crystal, symmetry, case, theory, remark, result
non-centrosymmetric orthorhombic Pca21 ZrO₂ with S on 6.25% of the anion positions, -, "unstressed, Zr₃₂O₆₀S₄ simulation cell, uniform polarization switching through a tetragonal intermediate structure", r2SCAN+rVV10, the tetragonal structure is distorted, V/N_cation at the transition state 35.84 Å³; calculated bandgap (at the transition state) 2.41 eV
monoclinic HfO₂, -, "selenium atom occupying an oxygen lattice site, charge +3, spin 1/2, on the O site with 3 Hf at a mean 2.08 Å, about C1 symmetry, nucleus: O with 1 Se at 1.93 Å and 3 Hf at 2.17 to 2.30 Å, 1.93 Å from the atom with the most spin", r2SCAN on HSE06 geometries, this charge is never the stable one; in a test radical the isotropic part was over 25% off the all-electron value, isotropic ¹⁷O HFCC -37.2 MHz; ¹⁷O anisotropic hfi parameter (A∥ − a)/2 -24.7 MHz
α-cristobalite SiO2(101) with 4.9 single silanols per nm², -, "band of the O-H stretch of OH bonded to Mg and Si (one mode per cell) at the reacting site after the step Mg-O-H* + HfCl4 → Mg-O-HfCl3* + HCl (earlier: MgCp2 binds at O-H and loses Cp as CpH, then H2O replaces the grafted group's Cp with OH, releasing CpH), 1.6 nm² cell", rev-vdW-DF2, not checked against measurements; the product may have lower forms, IR intensity per cell from the dynamic dipole normal to the surface 1.7 km/mol
"polar orthorhombic (Pca21) HfO₂ with La on 12.5% of the cation sites and compensating vacancies on 3.12% of the O sites, with the dopants filling adjacent cation planes in turn, normal to the polar phase's b axis", -, "cell and ions relaxed to zero stress, Hf₂₈La₄O₆₂ cell, single-domain state, 1 along the long axis, 3 along P measured from the fluorite phase", GGA-PBEsol, not checked against measurements, e33 -1.44 C/m²; e31 -1.16 C/m²; e32 -1.47 C/m²; e15 -0.15 C/m²; e24 0.49 C/m²
gaseous Y(tBu)2, -, name: bis(tert-butyl)yttrium, ωB97M-V//ωB97X-D3(BJ), not checked against measurements, adiabatic EA (anion rearranges during geometry optimization) 0.85 eV
"In-Ga-Zn oxide (amorphous, 4:1:1 metal atomic ratio)", -, "O atom (bonded to 3 In and 1 Zn at 1.88 to 2.24 Å), defect-free, melt-quenched sample 7", HSE06 on r2SCAN geometries, such values missed their lab check; a learned potential made the glass, ¹⁷O quadrupolar coupling constant C_Q -1.16 MHz
wurtzite GaN, P6₃mc, "magnesium–manganese complex (Mg_Ga–Mn_Ga), charge +1, spin 1, about Cs symmetry, nucleus: Ga with 4 N at 1.89 to 2.06 Å, 3.24 Å from the atom with the most spin, mean of 2 alike", HSE06, the isotropic part lacks core polarization, gallium-69 hyperfine parameter along the principal axis of weakest coupling 23.2 MHz; ⁶⁹Ga principal hyperfine coupling constant (second largest in magnitude) 23.5 MHz; gallium-69 hyperfine parameter along the principal axis of strongest coupling 28.3 MHz
β-Si₃N₄(0001) slab covered with 6.0 Cl/nm² and 6.0 NH/nm², -, "etch step (*N)2(*NH)SiCl + HCl(g) → (*N)(*NH)SiCl2 + *NH (HCl breaking the Si-N back bond (to *N)), in-plane cell area of 1.50 nm²", HSE06-D3(BJ)//r2SCAN+rVV10, one edge is a state of the slab's back; the product is barely a minimum, "calculated gap between the highest occupied and lowest unoccupied levels of the thin slab with adsorbed products, including surface states 4.95 eV"
amorphous In-Zn oxide (In:Zn = 1:5), -, "Zn atom (neighbours O at 1.98, 1.99 and 2.01 Å; H at 1.66 Å; nearest metal Zn at 2.69 Å; 1.66 Å from the defect) at an O vacancy holding two H (charge +2; as one H on metal and a hydroxyl; the missing O was bonded to 4 Zn; nearest metals Zn at 1.9 Å, Zn at 2.0 Å, Zn at 2.2 Å, Zn at 2.4 Å and Zn at 2.7 Å)", r2SCAN ΔSCF, "not checked against measurements; a learned potential made the glass; without the cell's charged background, about 0.2 eV higher per unit of positive charge", Zn 2p XPS binding energy shift vs. the mean over Zn atoms in the defect-free film 0.36 eV
AlN(0001) surface with three F atoms per four surface Al atoms, -, "surface F atom (bonded to Al; level with the adsorbate-free surface's top heavy atom; one of 3 alike) beside intact adsorbed EtOH, surface concentration Γ = 1.00 nm⁻²", r2SCAN+rVV10, the slab has an unscreened polarization field; a bond of the surface opens, bond length d(F-Al) 1.67 angstrom
"Ge(100)-p(2×2) (clean, buckled dimers)", -, "surface Ge atom (bonded to 3 Ge, and to Si of the adsorbate; 0.5 Å below the adsorbate-free surface's top heavy atom) beside reacted SiI4 (split into I2Si (on Ge) and 2 × I (on Ge)), surface concentration Γ = 0.78 nm⁻²", r2SCAN ΔSCF on r2SCAN+rVV10 geometries, "its lab check passed, but had no case like this; a 3p hole stands in for the 3d one; other products may be lower", BE(Ge 3d5/2) relative to E_vac of the surface prior to adsorption (single-line experimental calibration) 33.56 eV; ΔEB(Ge 3d5/2) relative to the substrate line -0.24 eV; initial-state contribution to the Ge 3d5/2 core-level shift relative to the substrate peak -0.26 eV; relaxation contribution to the Ge 3d5/2 chemical shift with respect to the substrate peak 0.02 eV
surface-hydroxylated α-Al₂O₃(0001) with bridge-bonded OH at an areal density of 15.3 nm⁻², -, "band of the Si-O stretch of O bonded to two Al and Si (one mode per cell) at the reacting site after the step O-H* + O-SiMe2(NMe2)* → (O)2SiMe2* + HNMe2 (earlier: SiMe2(NMe2)2 binds at O-H and loses NMe2 as HNMe2), simulation cell of 1.4 nm²", r2SCAN+rVV10, not checked against measurements; the product may have lower forms, IR intensity per cell from the dynamic dipole normal to the surface 140 km/mol
Al (fcc) sigma-3 (111)[1-10] symmetric tilt grain boundary containing F, -, one segregated atom for every 0.83 nm² of boundary, RPBE, the same calculation in r2SCAN missed its lab check, "segregation energy from its most stable form, off the lattice sites beside an empty Al site, in bulk Al (negative if bound) (most stable site) -0.04 eV"
hydroxylated bixbyite In₂O₃(111) slab carrying 3.4 bridge-bonded OH per nm², -, "band of the antisymmetric Hf-Cl stretch of Cl bonded to Hf (mixed with the antisymmetric In-O stretch of O bonded to Hf and three In; the higher in wavenumber of 2 such; one mode per cell) at the reacting site after the step O-H* + HfCl4 → O-HfCl3* + HCl, simulation cell of 1.8 nm²", r2SCAN+rVV10, "such values missed their lab check in r2SCAN+rVV10; the product may have lower forms; less sure, as it couples to atoms that were held", ω_harm 372 cm⁻¹; harmonic frequency ω of the deuterated analog (D for H) 357 cm⁻¹
amorphous Ga-Zn oxide (Ga:Zn = 1:5), -, "Zn atom (bonded to 4 O; 3.47 Å from the defect) at an O vacancy holding two H (charge 0; as two H on metals; the missing O was bonded to 1 Ga and 3 Zn; nearest metals Ga at 1.8 Å, Zn at 2.0 Å, Zn at 2.7 Å, Zn at 2.8 Å and Zn at 3.1 Å)", r²SCAN, not checked against measurements; a learned potential made the glass; with the core hole its sign may differ, "ΔEB(Zn 1s, initial state) with respect to the pristine-film Zn average 0.03 eV; initial-state Zn 1s core-level binding energy shift relative to the same atom in the defect-free structure -0.15 eV"
non-crystalline InGaZnO₄ carrying 6.9 OH per nm² of surface, -, "Ru atom (in a molecule with no bond to the surface; bonded to 10 C) of intact adsorbed RuCp2, surface concentration Γ = 0.86 nm⁻²", PBEsol ΔSCF on r2SCAN+rVV10 geometries, "its lab check passed, but had no case like this; one small patch, and a learned potential made the glass; the surface is metastable, as it has a lower form; its calibration, in a metal, may not carry over; less sure for a transition metal in a compound", BE(Ru 3d5/2) relative to E_vac of the surface prior to adsorption (single-line experimental calibration) 285.23 eV